wurtzite LiBr in P63mc, (10-10) surface, 14.3 Å film | hybrid DFT (HSE06) | calculated minimum vertical band gap: 6.018 eV; vs experiment: bulk LiBr (rock salt, Fm-3m): band gap 7.6 eV (mostly low-temperature values)
Al3NiIr2Y3 in No. 157 | MS-B86bl | density of states within about 0.4 eV of the Fermi energy: 0.612 states/eV per atom